Computed values

crystal, case, theory, remark, "log10 of the net rate per site in s⁻¹, ignoring competing reactions (150 °C)", "log10 of the net rate per site in s⁻¹, ignoring competing reactions (250 °C)", "log10 of the net rate per site in s⁻¹, ignoring competing reactions (350 °C)", "log10 of the net rate per site in s⁻¹, ignoring competing reactions (450 °C)"
methylated amorphous SiO₂ with 2.8 Si-CH₃/nm² and 1.4 OH/nm² (model of SiOCH), "reaction O-H* + SiMe2(nOct)(NMe2) → O-SiMe2(nOct)* + HNMe2 (SiMe2(nOct)(NMe2) = (dimethylamino)dimethyl(octyl)silane), surface cell area 2.90 nm², p = 10 Pa", transition-state theory on optB88-vdW//r2SCAN+rVV10, r2SCAN+rVV10 missed its lab check on sticking probabilities; one patch of a glass that a learned potential made; the slab may have a lower form, 2.6, 1.2, 0.1, -0.6